Computed values

1. trigonal Al3NiCo2 (P3m1): DFT (r2SCAN) (remark: doubtful) incompressibility 139 GPa
2. trigonal PtSnS2Te2 (P3m1): HSE06+D3(BJ) incompressibility 46 GPa
3. tetragonal AgZr5 (P4/mmm): DFT (PBEsol) incompressibility 102 GPa
4. monoclinic ordered InTe0.75S0.25 (Pm): PET-MAD-S 1.6+D3(BJ) (machine-learned potential) (remark: doubtful: it relaxed to a cell whose proportions differ from the given one's by over 8%) incompressibility 28 GPa
5. Ba3Ca3As2P4 (P-62m): PET-OMat-S+D3(BJ) (machine-learned potential) incompressibility 45 GPa
6. tetragonal RhPtLaGe2 (P4/nmm): DFT (PBEsol) incompressibility 144 GPa
7. KLi2Sb (Pmmn): DFT (PBEsol) incompressibility 18 GPa
8. ZnCdSi2As4 (I-4): DFT (PBEsol) incompressibility 71 GPa
9. orthorhombic Ga4B2P4SbAs (C222): MACE-MPA-0 (machine-learned potential) incompressibility 71 GPa
10. triclinic Ge3Se2O4 (P1): SevenNet-0 (machine-learned potential) incompressibility 26 GPa
11. Sc2Pd9Te (P4/mmm): DFT (PBEsol) incompressibility 169 GPa
12. triclinic Pd2SiGe5P4 (P1): PET-MAD-S 1.6 (machine-learned potential) incompressibility 92 GPa